| Crystal | Space group | Functional | Heat of formation [eV per atom] |
|---|---|---|---|
| rhombohedral Cu2RhCoSc4 | #166 | DFT (r2SCAN) | -0.5 |
| orthorhombic Ru2SrGe2 | #70 | DFT (r2SCAN) | -0.6 |